DFT results

formula; space group; functional; remark; alloy formation enthalpy from the P-3m1 parent compounds Tl2TiF6 and Cs2TiF6 [meV/atom]
CsF6TiTl; P3m1; GGA-PBE; doubtful: the cell and its end members may not have kept one structure; -2.403